First-principles data

| Crystal | Space group | System | Functional | Remark | Result |
|---|---|---|---|---|---|
| cubic LiPd7 | Fm-3m, No. 225 | - | GFN1-xTB (tight binding) | - | volume 15.4 Å³/atom |
| tetragonal ordered BaZr0.5Ti0.5O3 | P4/mmm, No. 123 | +0.8% uniaxial strain parallel to [001] | DFT (PBE) | - | energy relative to the unstrained cell 0.617 meV/atom; uniaxial stress, positive in tension 1.834 GPa |
| layered lithium nickel oxide | R-3m, No. 166 | pressure: 5 GPa | DFT (PBE) | - | density of states within about 0.2 eV of the Fermi level 0.610 states/eV per atom; mean Fermi velocity 1.619 10⁵ m/s; spin polarisation near the Fermi level 99.99 %; largest spin moment on one atom 0.766 μB |
| trigonal HfPtS2Se2 | P3m1, No. 156 | - | PBE+D3(BJ) | - | density 7.610 g/cm³; mean distance to the nearest neighbour 2.510 Å; lattice constant a 3.643 Å; lattice constant c 22.61 Å; mean distance from the Hf site to its 6 nearest neighbours 2.599 Å |
| tetragonal BaSnO2 | P4/nmm, No. 129 | - | vdW-DF-C09 | - | calculated band gap 1.73 eV |
| orthorhombic AlB3N4 | Imm2, No. 44 | pressure: 2 GPa | r2SCAN+rVV10 | - | volume 9.4 Å³/atom |
| tetragonal Ba2AuGaBr8 | P4mm, No. 99 | - | PBE+D3(BJ) | - | formation energy -1.44 eV/atom |
| hexagonal LaGdRu6Sn4 | P6/mmm, No. 191 | - | DFT (r2SCAN) | - | density of states within about 0.4 eV of the Fermi level 0.874 states/eV per atom; spin polarisation near the Fermi level -21.78 %; largest spin moment on one atom 6.776 μB |
| tetragonal NaGaSeTe | P4mm, No. 99 | - | DFT (r2SCAN) | - | volume 24.6 Å³/atom |
| monoclinic MgCd3Zn3O7 | Cm, No. 8 | uniaxial ε_[001] = +1.6%, ε⊥ = 0 | revPBE+D3 | doubtful | hole mass (harmonic mean over directions) 0.377 m_e |
| tetragonal ordered MgS0.25Se0.25Te0.5 | P-42m, No. 111 | - | DFT (PBEsol) | - | density 3.376 g/cm³; mean distance to the nearest neighbour 2.573 Å; lattice constant a 6.130 Å; lattice constant c 6.066 Å; mean distance from the Mg site to its 4 nearest neighbours 2.650 Å |
| zirconium disulfide | - | isolated sheet, in the SnS2 lattice | DFT (PBE) | - | electron affinity 5.27 eV |
| PtZrSe4 | - | isolated sheet | hybrid DFT (HSE06) | - | electron affinity 4.68 eV |
| SrRu2NbO6 | Fm-3m | - | SevenNet-0 (machine-learned potential) | - | volume 11.9 Å³/atom |
| cubic LiRhIn2 | Fm-3m, No. 225 | - | PET-OMAD-S (machine-learned potential) | - | formation energy -0.44 eV/atom |
| orthorhombic distrontium cuprate | Immm, No. 71 | - | LAK | doubtful: it includes the strain energy of another functional's geometry | formation energy -2.37 eV/atom |